Simulation summary

At the vdW-DF-cx level, Cu$_4$Pt$_2$Ba (I4/mmm, no. 139) shows a calculated band gap of 0.0 eV.
At the HSE03 level, TiAl2 (Cmmm) (-3% biaxial strain in the (100) plane) (remark: without LO-TO splitting) shows a top optical phonon of 389 cm-1.
At the r²SCAN+D4 level, Rb4TlF5 (I4) (remark: without LO-TO splitting) shows a top optical phonon of 211 cm-1.
At the SevenNet-0 (machine-learned potential) level, Cu$_3$SrBaO$_5$ (Amm2, no. 38) shows a volume of 15 Å³/atom.